near-interfacial V_O in an amorphous La2O3/SiO2 bilayer, both layers amorphous (3.3 Å deep in the a-SiO2 layer measured from interface 2, bonded to 2 Si) was studied in r²SCAN (remark: one site in one model; shallow levels aren't counted; a nearby site is lower; a lower state of another sort isn't counted), where its lowest-formation-energy charge state with the Fermi level at the valence band edge of amorphous La2O3 equals 2 e and its equilibrium charge state at EF = EC in a-La2O3 equals 0.00 e.